First-principles data

DD-r2SCAN predicts that a Si vacancy defect in disilicon dinitride oxide (Cmc21) (net spin 1 μB at charge -3 and 0 μB at charge -4) (remark: an unsure charge correction; such barriers missed their lab check, and real ones can be far lower) has a classical electron capture barrier at charge -3 from the configuration coordinate diagram of 0.50 eV and a Marcus barrier for conduction-band electron capture by the -3 charge state of 0.56 eV.

DFT (r2SCAN) predicts that O2 as a molecular interstitial in a low-density model of amorphous InGaZnO4 at 4.75 g/cm³ (at a site beside a void where it rests at charge 0 as a triplet O2 molecule, with O bonded to no metal, and O bonded to no metal) (remark: a learned potential made the glass; not checked against measurements, and a related check on crystals missed; one site in one model; in a larger cell the conduction band may take its electrons) has a (0/−1) defect level below the bottom of the conduction band of 0.41 eV.

LAK on r2SCAN geometries gives an O atom (bonded to 1 Ga and 2 Zn; 3.08 Å from the defect) at an O vacancy (charge 0; the missing O was bonded to 1 In, 1 Ga and 1 Zn; nearest metals In at 1.9 Å, Zn at 2.0 Å, Ga at 2.0 Å, Zn at 3.2 Å and Zn at 3.3 Å) in amorphous InGaZnO_x (In/Ga/Zn molar ratio 1/1/4) (remark: such values missed their lab check; a learned potential made the glass; it may ionize in a larger cell) a ¹⁷O NMR quadrupolar coupling parameter C_Q of 4.95 MHz.

rev-vdW-DF2 predicts that the band of the bend of OH bonded to Si (the lower in wavenumber of 2 such; one mode per cell) at the reacting site after the step O-H* + SiMe3(NMe2) → O-SiMe2(NMe2)* + CH4 on amorphous SiO2 surface with 4.1 OH groups per nm² (1.5 nm² cell) (remark: not checked against measurements; one small patch, and a learned potential made the glass; the product may have lower forms) has a surface-normal component of the infrared intensity per cell of 8.2 km/mol.

DFT (r2SCAN) predicts that aluminum interstitial in amorphous In2O3 (charge +3, mean over cells' lowest sites) (remark: a learned potential made the glass) has a QB(Al) of 2.57 e and a total magnetization of 0 μB.

rev-vdW-DF2 predicts that C in place of one N atom in the top plane of the N-terminated ε-TaN(10-11) surface (remark: this method missed its lab check on pure metals; reference state: run without spin, though it may be magnetic) has a segregation energy E_seg with respect to the same type of site at a depth of 4.8 Å (negative if this site is favoured) of 0.90 eV.

binary-encounter-Bethe (BEB) theory on Hartree-Fock orbitals with an ωB97M-V threshold gives gaseous HfBr (name: hafnium monobromide) (remark: not checked against measurements; its ionization threshold is unsure; Hartree-Fock's electronic state may differ from DFT's) a total cross section for ionization by electron impact at 50 eV of 9.91 Å², a total cross section for ionization by electron impact at 70 eV of 9.67 Å², a total cross section for ionization by electron impact at 100 eV of 8.84 Å², a total cross section for ionization by electron impact at 200 eV of 6.49 Å², a total cross section for ionization by electron impact at 500 eV of 3.62 Å² and a total cross section for ionization by electron impact at 1000 eV of 2.15 Å².

transition-state theory on r2SCAN+rVV10 predicts that the reaction PH3(g) → PH2* + H* (dissociative adsorption) at the two atoms of one dimer (bare Ge and bare Ge) on clean Si(001)-2×1 with its top two layers of Ge (2.36 nm² cell) (remark: this method missed its lab check on barriers) has a log10(rate/s⁻¹) per free site from the gas at 1 Torr, 400 °C of 2.9, a log10(rate/s⁻¹) per free site from the gas at 1 Torr, 600 °C of 2.8, a log10(rate/s⁻¹) per free site from the gas at 1 Torr, 800 °C of 2.8, a log10(rate/s⁻¹) per free site from the gas at 1 Torr, 1000 °C of 2.8, a log₁₀ of the first-order rate constant for reaction from the adsorbed state, in s⁻¹, at 400 °C of 5.8 and a log₁₀ of the first-order rate constant for reaction from the adsorbed state, in s⁻¹, at 600 °C of 7.3.